Q: What does r2SCAN meta-GGA give for tetragonal Pb₃Ni₂La₁₂ in I4/mmm?
A: The formation energy is -0.37 eV atom⁻¹.

Task: estimate the r2SCAN meta-GGA result for Y3NiSi3 in Imm2.
Answer: formation energy -0.84 eV atom⁻¹

Q: What does DFT (PBE) give for rhombohedral Ca₂BN₂Br in R-3m?
A: The formation energy is -1.43 eV atom⁻¹.

Q: What does r2SCAN meta-GGA give for EuTa3Se6 in P6322?
A: The formation energy is -1.23 eV atom⁻¹.

Task: estimate the r2SCAN+U result for Cu4CrTeBr6 in I-4m2.
Answer: formation energy -0.44 eV atom⁻¹

Q: What does DFT (PBE) give for rhombohedral FeLa₂LiO₆ in R-3?
A: The formation energy is -2.51 eV atom⁻¹.

Task: estimate the DFT (PBE) result for tetragonal Pd₇CrC in I4mm.
Answer: formation energy 0.07 eV atom⁻¹

Q: What does r2SCAN+U give for Fr2FeF7 in I4/mmm?
A: The formation energy is -2.34 eV atom⁻¹.

Task: estimate the r2SCAN+U result for trigonal MnCoNiO₆ in P312.
Answer: formation energy -1.09 eV atom⁻¹

Task: estimate the r2SCAN+rVV10 result for trigonal PbSr₂S₃ in P-3m1.
Answer: formation energy -1.87 eV atom⁻¹

Task: estimate the r2SCAN meta-GGA result for YNiGa4 in Cmcm.
Answer: formation energy -0.56 eV atom⁻¹

Task: estimate the r2SCAN+rVV10 result for Li2EuBe2Ge2 in R-3m.
Answer: formation energy -0.42 eV atom⁻¹